Calculated properties

At the DFT (PBE) level, a bromine atom occupying a selenium lattice site in ordered In₀.₆Ga₀.₄Te₀.₆Se₀.₄ [C2/m] (25% Br doping) shows a lattice constant a of 13.57 Å, a lattice constant b of 6.050 Å, a lattice constant c of 9.597 Å, a mean distance from the doped site to its 6 nearest neighbours of 3.192 Å and a change in volume per atom of 3.193 %.
According to DFT (PBEsol), a germanium atom occupying an indium lattice site (site 1 of 2) in ordered In₀.₄Ga₀.₂Al₀.₄P [R3m] (site fraction 1/8) has a lattice constant a of 3.972 Å, a lattice constant c of 48.44 Å, a mean distance from the doped site to its 4 nearest neighbours of 2.371 Å and a change in volume per atom of -1.015 %.